Crystal & Space group & System & Functional & Remark & Result \\
\hline
ordered Sn$_{0.25}$Ge$_{0.375}$Si$_{0.375}$ & R3m & - & PET-OMAD-S (machine-learned potential) & - & frequency of the lowest Γ-point optical mode (negative values denote imaginary frequencies) 35.88 1/cm \\
AgEuO$_2$ & R$\bar{3}$m & - & SevenNet-l3i5 (machine-learned potential) & - & frequency of the lowest Γ-point optical mode (negative values denote imaginary frequencies) 83.80 1/cm \\
SbGaAlP$_3$ & P3m1 & - & PET-OMat-S (machine-learned potential) & - & frequency of the lowest Γ-point optical mode (negative values denote imaginary frequencies) 43.84 1/cm \\
Al$_4$CuRu & P4/nmm & -1% equibiaxial strain in (001) & DFT-PBE & - & frequency of the lowest Γ-point optical mode (negative values denote imaginary frequencies) 47.12 1/cm \\
ordered Hf$_{0.25}$Zr$_{0.75}$S$_2$ & Cmmm & - & SevenNet-l3i5 (machine-learned potential) & doubtful: it relaxed to a cell whose proportions differ from the given one's by over 8% & frequency of the lowest Γ-point optical mode (negative values denote imaginary frequencies) -111.8 1/cm \\
GaLiCs$_2$H$_4$F$_2$ & C2/m & [001] axis strained uniaxially by -2% & DFT-PBEsol & - & frequency of the lowest Γ-point optical mode (negative values denote imaginary frequencies) 52.83 1/cm; mean high-frequency relative permittivity 3.229; isotropically averaged refractive index n(λ → ∞) 1.797 \\
NiCdInZn & P4mm & - & MACE-MPA-0 (machine-learned potential) & - & frequency of the lowest Γ-point optical mode (negative values denote imaginary frequencies) 69.51 1/cm \\
ordered Sc$_{0.5}$In$_{0.5}$N & C2 & - & DFT-PBE & - & frequency of the lowest Γ-point optical mode (negative values denote imaginary frequencies) 121.8 1/cm; mean high-frequency relative permittivity 9.635 \\
hexagonal Y$_2$O$_3$ & P$\bar{3}$m1 & +2% biaxial strain parallel to (10$\bar{1}$0), zero out-of-plane strain & DFT-PBEsol & - & frequency of the lowest Γ-point optical mode (negative values denote imaginary frequencies) 131.7 1/cm \\
BaCl$_2$ & P$\bar{6}$2m & [11$\bar{2}$0] axis strained uniaxially by -0.5% & SevenNet-l3i5+D3(BJ) (machine-learned potential) & - & frequency of the lowest Γ-point optical mode (negative values denote imaginary frequencies) 37.44 1/cm \\
Ir$_5$La & P6/mmm & - & MACE-MPA-0 (machine-learned potential) & - & frequency of the lowest Γ-point optical mode (negative values denote imaginary frequencies) 32.13 1/cm \\
As$_2$S$_3$ & R$\bar{3}$m & - & r2SCAN+rVV10 & - & frequency of the lowest Γ-point optical mode (negative values denote imaginary frequencies) -35.86 1/cm \\
ZnSnO$_2$ & P4mm & - & SevenNet-0+D3(BJ) (machine-learned potential) & - & frequency of the lowest Γ-point optical mode (negative values denote imaginary frequencies) -144.8 1/cm \\
Sn$_2$GeSiO$_8$ & Cmm2 & +1.5% equibiaxial strain in (010) & rigid-ion Morse (force field) & - & frequency of the lowest Γ-point optical mode (negative values denote imaginary frequencies) 126.7 1/cm \\
Hf$_3$N$_4$ & Fd$\bar{3}$m & - & DFT-PBEsol & - & frequency of the lowest Γ-point optical mode (negative values denote imaginary frequencies) 66.94 1/cm; signed birefringence (n$_ε$ − n$_ω$) 0.000 \\
NaLaIrO4 & I4mm & - & SevenNet-l3i5 (machine-learned potential) & - & frequency of the lowest Γ-point optical mode (negative values denote imaginary frequencies) 54.00 1/cm \\